Ti-Zn-Al compound Ti5Zn4Al (No. 123)
functional: r2SCAN meta-GGA
volume: 15.5 Å³ per atom